CaWN₃ (C2/m) by a fit to the RPA's screening (on r2SCAN's bands) → inverse screening length μ 1.32 Å⁻¹
Ag2Ga2Te3S (C2) by a fit to the RPA's screening (on r2SCAN's bands) → inverse screening length μ 1.19 Å⁻¹